YLuTa$_{2}$O$_{8}$ (space group #3) by MACE-MPA-0+D3(BJ) (machine-learned potential) → minimum optical phonon frequency ω$_{min}$ at the Γ point (imaginary modes negative) 94.23 cm^-1
Ga$_{3}$PSb$_{2}$ (space group #119) by DFT-PBE → minimum optical phonon frequency ω$_{min}$ at the Γ point (imaginary modes negative) 49.79 cm^-1
TaWSi$_{4}$ (space group #65), uniaxially strained by -2.25% along [001], zero transverse strain by DFT-r2SCAN → minimum optical phonon frequency ω$_{min}$ at the Γ point (imaginary modes negative) 151.8 cm^-1
CdPbSe$_{2}$ (space group #156) by PET-OMat-S (machine-learned potential) → minimum optical phonon frequency ω$_{min}$ at the Γ point (imaginary modes negative) 20.83 cm^-1
ordered Zn$_{2}$Ge$_{0.5}$Si$_{0.5}$O$_{4}$ (space group #82) by rigid-ion Morse (force field) → minimum optical phonon frequency ω$_{min}$ at the Γ point (imaginary modes negative) 108.7 cm^-1
Zr6CN3 (space group R3) by DFT-PBE → minimum optical phonon frequency ω$_{min}$ at the Γ point (imaginary modes negative) 140.1 cm^-1
BiInSe$_{3}$, 2D slab by DFT-PBEsol → minimum optical phonon frequency ω$_{min}$ at the Γ point (imaginary modes negative) 31.78 cm^-1
ordered GeZr$_{0.5}$Hf$_{0.5}$O$_{3}$ (space group #123) by SevenNet-0 (machine-learned potential) → minimum optical phonon frequency ω$_{min}$ at the Γ point (imaginary modes negative) -292.5 cm^-1
In$_{2}$AlPSb$_{2}$ (space group #156), fixed In$_{2}$GaPSb$_{2}$ cell by PET-OMAD-S (machine-learned potential) → minimum optical phonon frequency ω$_{min}$ at the Γ point (imaginary modes negative) 36.86 cm^-1
ε-Mn$_{4}$N by PET-OMat-S (machine-learned potential) → minimum optical phonon frequency ω$_{min}$ at the Γ point (imaginary modes negative) 99.12 cm^-1
ordered CuAl$_{0.5}$Ga$_{0.5}$O$_{2}$ (space group #164) by DFT-PBE → minimum optical phonon frequency ω$_{min}$ at the Γ point (imaginary modes negative) 60.99 cm^-1, average electronic part of the relative permittivity 5.643, n$_{∞}$ (orientational average) 2.375
InGaAlP$_{3}$ (space group #156) by PET-MAD-S 1.6+D3(BJ) (machine-learned potential) → minimum optical phonon frequency ω$_{min}$ at the Γ point (imaginary modes negative) 57.83 cm^-1
ZrBeSi (space group #194) by DFT-r2SCAN → minimum optical phonon frequency ω$_{min}$ at the Γ point (imaginary modes negative) 183.2 cm^-1
Ba3PbHf2O9 (space group P4/mmm) by DFT-PBEsol → minimum optical phonon frequency ω$_{min}$ at the Γ point (imaginary modes negative) 61.27 cm^-1
InGaNSb (space group R3m) by MACE-MPA-0 (machine-learned potential) → minimum optical phonon frequency ω$_{min}$ at the Γ point (imaginary modes negative) 59.66 cm^-1
Mg$_{2}$PdAg (space group #123), ε$_{biax}$ = +1.2% in the (110) plane by DFT-PBE → minimum optical phonon frequency ω$_{min}$ at the Γ point (imaginary modes negative) 88.01 cm^-1
Cd$_{2}$SbCl (space group #160) by PBE+D3(BJ) → minimum optical phonon frequency ω$_{min}$ at the Γ point (imaginary modes negative) 18.25 cm^-1
tetragonal PbTiO3 (space group P4mm), +2% biaxial strain in the (001) plane by DFT-r2SCAN → minimum optical phonon frequency ω$_{min}$ at the Γ point (imaginary modes negative) 88.95 cm^-1, average electronic part of the relative permittivity 6.238, n$_{∞}$ (orientational average) 2.498 [observed: unstrained PbTiO3 (P4mm): electronic permittivity = 7 (300 K); unstrained PbTiO3 (tetragonal, P4mm): refractive index = 2.75 (at 589 nm)]
tau-AlMn (space group P4/mmm) by DFT-PBE → minimum optical phonon frequency ω$_{min}$ at the Γ point (imaginary modes negative) 282.6 cm^-1
wurtzite CdSe (space group #186), ε$_{biax}$ = -0.75% in the (0001) plane by Stillinger-Weber (force field) → minimum optical phonon frequency ω$_{min}$ at the Γ point (imaginary modes negative) 73.99 cm^-1
Zn2SeTe (space group P3m1), -1% biaxial strain in the (11-20) plane by Stillinger-Weber (force field) → minimum optical phonon frequency ω$_{min}$ at the Γ point (imaginary modes negative) 75.94 cm^-1
CsCl (space group Pm-3m), -3% biaxial strain in the (110) plane by MS2 → minimum optical phonon frequency ω$_{min}$ at the Γ point (imaginary modes negative) 85.60 cm^-1
ScAlPAs (space group #31), fixed InAlPAs cell by DFT-PBEsol → minimum optical phonon frequency ω$_{min}$ at the Γ point (imaginary modes negative) 53.84 cm^-1
Na$_{2}$ZnMnO$_{4}$ (space group #187) by SevenNet-l3i5 (machine-learned potential) → minimum optical phonon frequency ω$_{min}$ at the Γ point (imaginary modes negative) -64.64 cm^-1